Calculated properties

Ba₃Li₄Si₂N₆ (C2/m, monoclinic) | r2SCAN meta-GGA | highest hole effective mass in any crystal direction: 5.08 m_e | splitting between the top two valence bands at the VBM: 0.60 eV | minimum energy separation to the next conduction band for states near the CBM: 0.71 eV | minimum energy spacing between the highest and second-highest valence bands near the band edge: 0.01 eV | energy separation between the CBM and the opposite-spin conduction band edge: 0.00 eV | depth of the highest opposite-spin valence state below the valence band maximum: 0.00 eV
NbInSrBaO₆ (F-43m, cubic) | r²SCAN, static, by perturbation theory | largest zero-frequency second-harmonic coefficient d for co-polarized fields: 0.38 pm/V | powder-averaged static SHG coefficient: 0.28 pm/V
Ti₃Mg₂C₂O₃ (R-3m, rhombohedral) | GGA-PBEsol | E_form: -2.04 eV atom⁻¹
tungsten trioxide (P4/nmm, tetragonal) | r2SCAN meta-GGA | electron effective mass m*: 0.29 m_e [lab value: WO3 (P21/c): electron mass 0.9 m_e (298 K, approximate value)]
rubidium tetrafluoroaluminate (Amm2, orthorhombic) | HSE06 hybrid DFT | theoretical smallest direct gap: 9.51 eV
SbS₂ (C2/m, monoclinic) | r2SCAN meta-GGA | mean atomic volume: 28.1 A^3/atom
Cu₂BaS₂ (I4/mmm, tetragonal) | r2SCAN meta-GGA | electronic contribution to the dielectric constant: 8.36 | lowest zone-centre optical mode frequency: 73 cm-1 | maximum phonon frequency ω_max at Γ (with NAC): 296 cm-1 | average polar-mode frequency ⟨ω⟩: 120 cm-1
Ga₂RaGe₂ (I4/mmm, tetragonal) | r²SCAN+rVV10 | D_calc: 6.96 g cm⁻³ | energy above the convex hull of competing phases: 89 meV per atom | E_coh: 3.54 eV atom⁻¹ | density of states at the Fermi level: 0.33 per eV per atom
RbKZnPb (P21/m) | HSE06 hybrid DFT | theoretical energy gap: 0.59 eV
HgBi₂Se₂Cl₄ (Pnnm, orthorhombic) | GGA-PBEsol | E_form: -0.75 eV atom⁻¹
IrGa₃S₃ (Cm, monoclinic) | r2SCAN meta-GGA | electronic contribution to the dielectric constant: 9.70
SnMnCs₂Cl₆ (P4/mmm, tetragonal) | HSE06 hybrid DFT | theoretical energy gap: 1.94 eV